First-principles data

At the r2SCAN level, Au$_\text{Co}$ in HfCo$_2$Al$_5$ (#139) (substitution level 1/8) shows a unit-cell parameter a of 3.963 angstrom, a length of lattice vector c of 14.66 angstrom, an average distance from the impurity site to the 12 nearest atoms of 2.665 angstrom and an atomic volume change ΔΩ/Ω$_0$ of 1.926 %.
At the OFR2 level, MgLa$_2$CBi (#123) shows a density of states N(E) averaged over approximately E$_F$ ± 0.4 eV of 0.458 states/eV per atom.
According to HSE06, Ir$_\text{Rh}$ (site 1 of 5) in Rh$_{12}$CoNi$_3$ (#123) (dopant: Ir, 8.33%) has a density of states N(E) averaged over approximately E$_F$ ± 0.4 eV of 0.635 states/eV per atom, a spin polarization ratio near the Fermi energy of -21.54 % and a largest on-site spin moment of 2.446 Bohr magnetons.
According to PBEsol, neutral V$_\text{Rh}$ in Mg$_4$Rh$_2$PtAu (#166) (32-atom cell, chemical potentials of the pure elements) has a ΔE$_f$ of 0.83 eV.
According to BLYP, NaLiMg$_4$In$_2$Se$_8$ (#6) (remark: doubtful: it includes the strain energy of another functional's geometry) has a heat of formation of -1.15 eV atom⁻¹.
At the LAK level, neutral V$_\text{W}$ in NbWGeSi$_3$ (#99) (24-atom cell, chemical potentials of the pure elements) (remark: doubtful: it includes the strain energy of another functional's geometry) shows a ΔE$_f$ of 3.87 eV.
At the PBEsol level, Sr$_2$Zn$_4$Ga$_3$Ge (#21) shows a density of states N(E) averaged over approximately E$_F$ ± 0.4 eV of 0.353 states/eV per atom.
At the LDA level, Ca6Pt5Au (Immm) shows a density of states N(E) averaged over approximately E$_F$ ± 0.4 eV of 0.235 states/eV per atom.
At the PET-OMat-S (machine-learned potential) level, a neutral Ni vacancy (site 2 of 4) in MgY3Ni8 (Cm) (36-atom cell, from the pure elements) shows a ΔE$_f$ of 1.88 eV.
According to r2SCAN+D3(BJ), neutral V$_\text{Pt}$ (13-fold site) in BaSrPt$_8$B$_2$ (#191) (36-atom cell, chemical potentials of the pure elements) (remark: doubtful: it includes the strain energy of another functional's geometry) has a ΔE$_f$ of 2.02 eV.
At the PBEsol+SOC level, Fe$_6$Co (#139) shows a density of states N(E) averaged over approximately E$_F$ ± 0.2 eV of 0.810 states/eV per atom, a largest on-site spin moment of 2.535 Bohr magnetons and a largest orbital moment magnitude on any atom of 0.069 Bohr magnetons.
At the r2SCAN level, Br$_\text{S}$ (next to 2 Mo and 1 Ta) in Ta$_2$NbMoS$_8$ (#25) (substitution level 1/16) (remark: doubtful: it includes the strain energy of another functional's geometry) shows a substitution energy E$_{sub}$ of -0.10 eV.
At the HISS level, W3VS5Se3 (P3m1) shows a largest on-site spin moment of 1.201 Bohr magnetons.
According to r2SCAN, Sc$_\text{Pt}$ (site 2 of 3) in PtS (#84) (substitution level 1/16) has a unit-cell parameter a of 6.512 angstrom, a length of lattice vector c of 6.613 angstrom, an average distance from the impurity site to the 4 nearest atoms of 2.562 angstrom and an atomic volume change ΔΩ/Ω$_0$ of 1.891 %.
According to PBEsol, an In$_4$Sn$_5$(010) slab (#12) (4.8 Å thick film) has a specific surface energy of 0.47 J/m².
At the rVV10 level, Hf$_\text{V}$ in V$_2$NbMoS$_8$ (#44) (substitution level 1/4) shows a substitution energy E$_{sub}$ of -0.98 eV.
At the r2SCAN level, Rb$_\text{Cs}$ in cubic CsK$_2$Sb (substitution level 1/8) shows a substitution energy E$_{sub}$ of 0.07 eV.
At the HISS level, vanadium incorporated on the tin sublattice in Ca$_2$SnO$_4$ (#55) (substitution level 1/4) shows a calculated width of the largest electronic gap close to E$_F$ of 4.821 eV, a calculated highest occupied to lowest unoccupied eigenvalue gap of 4.821 eV, a cell spin magnetic moment of 1 Bohr magnetons and a largest on-site spin moment of 0.859 Bohr magnetons. Measurements on undoped Ca2SnO4 (Pbam) find a band gap of 5.05 eV.
According to OFR2, Ag$_\text{In}$ in Ni$_3$In (#194) (substitution level 1/6) (remark: doubtful) has a cell spin magnetic moment of 5.14 Bohr magnetons.
According to rVV10, Pd$_\text{Ag}$ in AgAl$_7$ (#225) (substitution level 1/4) has a density of states N(E) averaged over approximately E$_F$ ± 0.4 eV of 0.392 states/eV per atom.
According to PBEsol, Mo3GeSi5 (Imm2) has a frequency of the lowest Γ-point optical mode (negative values denote imaginary frequencies) of 168.6 cm-1.
At the r2SCAN level, neutral V$_\text{Ni}$ (12-fold site) in HfTiNi$_2$Si$_2$ (#31) (supercell of 24 atoms) shows a mean outward displacement of first-shell atoms from the defect site of -0.013 angstrom and a maximum host-atom displacement of 0.107 angstrom.
According to r2SCAN, a neutral F interstitial in Ga3AlSb4 (P-4m2) (32-atom cell) has a maximum host-atom displacement of 0.883 angstrom.
At the r2SCAN level, CaIn6Ga (P4/mmm) shows a density of states N(E) averaged over approximately E$_F$ ± 0.4 eV of 0.416 states/eV per atom.